Na3Li3As2 (P-3m1)
functional: r²SCAN
ρ: 2.48 g cm⁻³
E$_{compound}$ − E$_{competing}$ phases: 8 meV atom⁻¹
cohesive energy (E$_{coh}$): 2.39 eV atom⁻¹

O$_5$Tl$_5$V (I-4, #82)
functional: r2SCAN+rVV10
ρ: 8.16 g cm⁻³
E$_{compound}$ − E$_{competing}$ phases: 91 meV atom⁻¹
cohesive energy (E$_{coh}$): 4.14 eV atom⁻¹

Al$_2$O$_3$ (Cm, #8)
functional: r²SCAN
ρ: 3.41 g cm⁻³
E$_{compound}$ − E$_{competing}$ phases: 37 meV atom⁻¹
cohesive energy (E$_{coh}$): 6.41 eV atom⁻¹
experimental value: Al2O3 (corundum, R-3c): cohesive energy = 731 kcal/mol, or 6.34 eV per atom; Al2O3 (α, R-3c): density = 3.97 g/cm³ (theoretical density)

PdSnTb (Pnma, #62)
functional: r²SCAN
ρ: 9.62 g cm⁻³
E$_{compound}$ − E$_{competing}$ phases: 7 meV atom⁻¹
DOS at E$_F$: 0.45 per eV per atom